First-principles data

Q: What does r2SCAN+rVV10 give for K₃Mg₂PCl₄ (R3̄m)?
A: The mean atomic volume is 27 A^3/atom.